{"formula": "HSi", "sg": "P-3m1", "case": "two-dimensional structure, 5 layers", "xc": "rev-vdW-DF2", "electron affinity (EA) [eV]": 3.32}
{"formula": "CNb2Sn MAX phase", "sg": "P6_3/mmc", "xc": "rSCAN", "D(E) averaged from about 0.4 eV below to about 0.4 eV above EF [states/eV per atom]": 0.463}
{"formula": "NbO2", "sg": "P63/mmc", "case": "sheet, 1 layer", "xc": "MACE-MPA-0 (machine-learned potential)", "remark": "doubtful: it includes the strain energy of another functional's geometry", "formation energy from the elements [eV per atom]": -2.34}
{"formula": "LiNaSe", "sg": "F-43m", "xc": "PBE", "volume [A^3/atom]": 22.8}
{"formula": "Li3Cd", "sg": "Fm-3m", "case": "(110) surface, 13.9 Å film", "xc": "PBE", "D(E) averaged from about 0.2 eV below to about 0.2 eV above EF [states/eV per atom]": 0.485}
{"formula": "Al5Cu3Ni2", "sg": "P4/mmm", "case": "(110) surface plane, 8.3 Å film", "xc": "PBE", "specific surface energy [J m-2]": 1.17}
{"formula": "Al2Bi3Ga3O12", "sg": "R3", "xc": "PBEsol", "volume [A^3/atom]": 12.4}
{"formula": "CdI2-type FeBr2", "sg": "P-3m1", "case": "sheet, 1 layer", "xc": "rVV10", "work function [eV]": 5.43}